First-principles data

amorphous SiO2 surface carrying 4.1 × 10¹⁴ OH/cm², band of the antisymmetric C-H stretch of CH3 bonded to N (the lower in wavenumber of 2 such; one mode per cell) at the reacting site after the step O-H* + SiMe2(NMe2)2 → O-SiMe(NMe2)2* + CH4, A_cell = 1.5 nm²
functional: r2SCAN+rVV10
remark: not checked against measurements; one small patch, and a learned potential made the glass; the product may have lower forms
absolute IR intensity A per cell (E-field perpendicular to the surface): 0.8 km/mol

clean Si(001)-(2×1) surface, band of the rock of SiH2 bonded to C and Ge (mixed with the rock of CH3 bonded to Si; one mode per cell) at the reacting site after the step SiH3CH3(g) → SiH2CH3* + H* (at neighbouring atoms of two dimers in one row (bare Ge and bare Ge)), A_cell = 2.4 nm²
functional: PBEsol
remark: not checked against measurements; the product may have lower forms; rough, from few k-points
absolute IR intensity A per cell (E ∥ surface, both directions summed): 5.8 km/mol